DFT results

| compound | symmetry | system | functional | remark | result |
|---|---|---|---|---|---|
| In4Al2P3Sb2As | R3 | -2.25% biaxial strain in the (10-10) plane, other dimensions held | DFT-PBEsol | - | strain energy 12.14 meV atom⁻¹; average in-plane stress (σxx + σyy)/2 (tensile > 0) -3.342 GPa |
| TiAl7 | Fm-3m, No. 225 | -1% biaxial strain in the (001) plane | PET-OMat-S (machine-learned potential) | - | strain energy 1.560 meV atom⁻¹; average in-plane stress (σxx + σyy)/2 (tensile > 0) -1.522 GPa |
| In2AlN2As | P3m1, No. 156 | +2% biaxial strain in the (0001) plane, other dimensions held | GAM | doubtful | strain energy 7.493 meV atom⁻¹ |
| TaNb2Mo8 | C2/m, No. 12 | +2% biaxial strain in the (001) plane, other dimensions held | PET-OMat-S (machine-learned potential) | - | strain energy 19.86 meV atom⁻¹; average in-plane stress (σxx + σyy)/2 (tensile > 0) 9.277 GPa |
| rock-salt CdS | Fm-3m | -1.5% biaxial strain in the (110) plane | DFT-PBEsol | - | strain energy 4.033 meV atom⁻¹; average in-plane stress (σxx + σyy)/2 (tensile > 0) -2.175 GPa |
| In6S7 | P21/m | -0.75% biaxial strain in the (010) plane | PET-OMat-S (machine-learned potential) | - | strain energy 0.609 meV atom⁻¹; average in-plane stress (σxx + σyy)/2 (tensile > 0) -0.531 GPa |
| InGa6As7 | R3m, No. 160 | -1.6% biaxial strain in the (0001) plane | DFT-PBEsol | - | strain energy 6.050 meV atom⁻¹; average in-plane stress (σxx + σyy)/2 (tensile > 0) -2.529 GPa |
| MgTiAg4 | Cmmm, No. 65 | +0.75% uniaxial strain along [100] | MACE-MPA-0 (machine-learned potential) | - | strain energy 0.448 meV atom⁻¹; σ (uniaxial, tension positive) 1.067 GPa |
| In2B2PAs3 | Cm, No. 8 | +1.5% biaxial strain in the (010) plane | DFT-PBEsol | - | strain energy 4.827 meV atom⁻¹; average in-plane stress (σxx + σyy)/2 (tensile > 0) 2.681 GPa |
| body-centered cubic Mo | - | +2.4% uniaxial strain along [001], other dimensions held | SG4 | doubtful | strain energy 13.10 meV atom⁻¹ |
| Hg3ZnS2Te2 | P3m1, No. 156 | +1.2% biaxial strain in the (0001) plane | DFT (LDA) | - | strain energy 1.936 meV atom⁻¹; average in-plane stress (σxx + σyy)/2 (tensile > 0) 1.089 GPa |
| CoCu6Al7 | P2/m | -1.5% biaxial strain in the (001) plane | DFT-PBEsol | - | strain energy 3.420 meV atom⁻¹; average in-plane stress (σxx + σyy)/2 (tensile > 0) -2.939 GPa |
| AgAlSiTe4 | I-4, No. 82 | +1.6% uniaxial strain along [001] | LAK | - | strain energy 0.690 meV atom⁻¹; σ (uniaxial, tension positive) 0.436 GPa |
| MgTiF6 | P-31c | -3% uniaxial strain along [0001] | DFT-r2SCAN | - | strain energy 3.942 meV atom⁻¹; σ (uniaxial, tension positive) -3.127 GPa |
| Pb7SnS6Se2 | C2/m, No. 12 | -0.5% biaxial strain in the (100) plane | DFT-PBEsol | - | strain energy 0.286 meV atom⁻¹; average in-plane stress (σxx + σyy)/2 (tensile > 0) -0.313 GPa |
| TaMoN | P4/nmm, No. 129 | +1% uniaxial strain along [001] | PET-OMAD-S (machine-learned potential) | - | strain energy 1.795 meV atom⁻¹; σ (uniaxial, tension positive) 4.652 GPa |
| FeCo4Pt | P6/mmm | +4.5% shear strain between [0001] and [11-20] | PET-OMat-S (machine-learned potential) | - | strain energy 3.227 meV atom⁻¹; σ_shear 1.882 GPa |
| BaCoZnAl | R3m, No. 160 | +4.5% biaxial strain in the (11-20) plane, other dimensions held | CHGNet 0.3.0 (machine-learned potential) | - | strain energy 27.09 meV atom⁻¹; average in-plane stress (σxx + σyy)/2 (tensile > 0) 3.830 GPa |
| TaAs | I41md | +1% uniaxial strain along [100] | DFT-HSE06 | - | strain energy 1.191 meV atom⁻¹; σ (uniaxial, tension positive) 2.154 GPa |
| Cs2Rb2KCuSb2 | R-3m, No. 166 | -1% biaxial strain in the (10-10) plane | DFT-PBEsol | - | strain energy 0.760 meV atom⁻¹; average in-plane stress (σxx + σyy)/2 (tensile > 0) -0.279 GPa |
| Ti5MoRu4 | P4/mmm, No. 123 | +4.5% shear strain between [001] and [110] | MACE-MPA-0 (machine-learned potential) | - | strain energy 6.415 meV atom⁻¹; σ_shear 3.116 GPa |
| MgLa2SiO6 | R-3 | -3.6% biaxial strain in the (0001) plane, other dimensions held | DFT-PBEsol | - | strain energy 42.35 meV atom⁻¹; average in-plane stress (σxx + σyy)/2 (tensile > 0) -18.28 GPa |
| RhCu4Al5 | C2/m, No. 12 | +3% biaxial strain in the (010) plane | PET-OMAD-S (machine-learned potential) | - | strain energy 16.78 meV atom⁻¹; average in-plane stress (σxx + σyy)/2 (tensile > 0) 5.953 GPa |
| Ag2CdSnTe4 | I-42m, No. 121 | +1% uniaxial strain along [001] | DFT-PBEsol | - | strain energy 0.223 meV atom⁻¹; σ (uniaxial, tension positive) 0.231 GPa |